cyclo[CH2CH2CH2CH2CH] adsorbed on Si-terminated PtSi(011) (axes b < a < c); r2SCAN+rVV10//rev-vdW-DF2 (remark: the same calculation in rev-vdW-DF2 missed its lab check); formation energy w.r.t. CH₄(g) + H₂(g) 2.87 eV
the gas-phase reaction [Zn(SiH3)2]2 → 2 Zn(SiH3)2; ωB97M(2)//PBE0-D3(BJ) (remark: not checked against measurements); enthalpy of dissociation at 298 K 30.5 kJ mol⁻¹
clean molybdenum (110) surface, reaction MoCp2H2 → C10H11Mo* + H* (by C-H scission; MoCp2H2 = bis(cyclopentadienyl)dihydridomolybdenum) at a full inhibitor layer of bis(dimethylamino)dimethylsilane (bound by SiMe2(NMe2)2 → SiC6H17N2* + ½ H2; 2.0 per nm²), 1.54 nm² supercell; r2SCAN+rVV10 (remark: the inhibitors move aside, over an unknown barrier); QTAIM charge of the reacting C atom at the transition state -0.46 e; QTAIM charge of the reacting H atom at the transition state -0.16 e
gaseous SiMe(OMe), name: methoxo(methyl)silicon; B2GP-PLYP-D3(BJ)//ωB97X-D3(BJ) (remark: not checked against measurements; more diffuse functions might bind the anion more; the ion is at best metastable); adiabatic electron affinity EA_ad 0.06 eV; E(neutral) − E(anion) at the anion's equilibrium geometry 0.22 eV
the gas-phase dissociation C2F2 → C2F + F, parent molecule: difluoroacetylene; CCSD(T)//ωB97X-D3(BJ) (remark: not checked against measurements); ΔE_diss(0 K) 5.35 eV
(100)-oriented silicon with 10.2 × 10¹⁴ chlorine atoms/cm² added to its bare p(2×2) asymmetric-dimer surface, one impact of a neutral 25 eV Ar atom, incident along the normal, aimed at a point 0.1 Å from the highest atom, which is Cl, on a line that passes 0.10 Å from Cl 1.0 Å above the top and 1.68 Å from Si at the top, slab at 0 K, depths below the host's highest atom, negative above it; r2SCAN molecular dynamics (remark: one trajectory, not a mean); projectile d_NN (t = 1.2 fs) 3.67 Å; projectile d_NN (t = 7.1 fs) 3.02 Å; projectile d_NN (t = 13.1 fs) 2.38 Å; projectile d_NN (t = 19.5 fs) 1.81 Å; projectile d_NN (t = 24.4 fs) 1.64 Å; projectile d_NN (t = 46.1 fs) 3.16 Å
isolated neutral Be–Os atom pair, lowest-energy spin-unrestricted solution found; scalar-relativistic ωB97M-V (remark: unlike r2SCAN's); N_α − N_β at R = 1 Å 0.00
OH-terminated α-cristobalite SiO₂(101) bearing 4.9 single Si–OH groups per square nanometer, C atom (in C16H41HfN4; bonded to 2 H, N and C; one of 8 alike) of reacted Hf(NEt2)4 (turned into C16H41HfN4 (with H from the slab, on O)), surface coverage 0.61 nm⁻²; r2SCAN ΔSCF on r2SCAN+rVV10 geometries (remark: its lab check passed, but had no case like this; other products may be lower); C 1s core-level binding energy (CLBE, from the surface's pre-adsorption vacuum level, aligned to one measured peak) 290.39 eV
gaseous GeEt3Cl, name: chlorotriethylgermane; binary-encounter-Bethe (BEB) theory on Hartree-Fock orbitals with an ωB97M-V threshold (remark: not checked against measurements); maximum total electron-impact ionization cross section 23.0 Å²; electron energy at which the ionization cross section peaks 72 eV
the reaction AlH3(N(CH3)3)* → AlH3* + N(CH3)3* on Ni(111); rev-vdW-DF2 (remark: this method puts whole depositions too far uphill); reaction energy relative to isolated adsorbed species, without coadsorbate interactions 0.74 eV
gas-phase dissociative electron attachment e⁻ + Ta(OMe)4 → Ta(OMe)3 + OCH3⁻; r2SCAN-D4//ωB97X-D3(BJ) (remark: not checked against measurements); thermodynamic threshold energy at 0 K 2.56 eV
bixbyite In₂O₃, B interstitial (Bᵢ), defects of charge +3 at 1×10²⁰ cm⁻³, 300 K, single-mode relaxation time approximation, no scattering by free electrons or holes; r2SCAN + T-matrix and Boltzmann transport (remark: this method missed its lab check on dopants that give free carriers; the defect's scattering is probably a little low); frequency below which phonons carry 50% of the heat 1.2 THz; Λ_ph at 50% cumulative κ_ph 180 nm
La₂O₃ in P3̄m1, A-type structure, in shear on (0001) along [-12-10], other stresses relaxed; r²SCAN (remark: the indices depend on the axes' setting, which may be turned 180° about c from the usual one); change in volume when sheared to 1.4% strain 0.0 %; change in volume when sheared to 3.5% strain 0.2 %; change in volume when sheared to 7% strain 1.0 %; change in volume when sheared to 10.5% strain 2.0 %; change in volume when sheared to 14% strain 3.4 %; change in volume when sheared to 17.5% strain 4.9 %
amorphous InGaZnO₄ (a-InGaZnO₄), O atom (neighbours Ga at 1.91 Å (which has 4 O), Ga at 1.96 Å (5 O), Ga at 1.97 Å (3 O), In at 2.47 Å (6 O); 3.25 Å from the defect) at an O vacancy (charge 0; the missing O was bonded to 1 Ga and 3 Zn; nearest metals Ga at 1.5 Å, Zn at 1.5 Å, Zn at 2.6 Å, Zn at 2.7 Å and Ga at 3.6 Å); LAK ΔSCF on r2SCAN geometries (remark: not checked against measurements; a learned potential made the glass); E_B(O 1s) − ⟨E_B(O 1s, defect-free film)⟩ 0.12 eV
ZrAu₄ in Pnma, relaxed using the r2SCAN functional, b the shortest axis and c the longest; HSE06 + Boltzmann transport with a constant mean free path (remark: the same calculation in r2SCAN missed its lab check); apparent carrier density 1/(e·abs(⟨R_H⟩)) at 295 K 4.23 ×10²² cm⁻³; Hall mobility at 295 K normalized to a 1 nm mean free path 0.693 cm²/Vs
BN in F4̄3m, Mg substitutional on B (MgB), net charge -1 e; r²SCAN; N Bader charge averaged over 4 atoms located 1.8 Å from the center of the defect -2.24 e; B Bader charge averaged over 12 atoms located 2.6 Å from the center of the defect 2.20 e